First-principles data

Formula & Symmetry & System & Functional & Substitution energy [eV] \\
\hline
Al5 Mo1 & P6$_{3}$22 & Bi incorporated on the Mo sublattice, 1 out of 8 & DFT (PBEsol) & 4.4 \\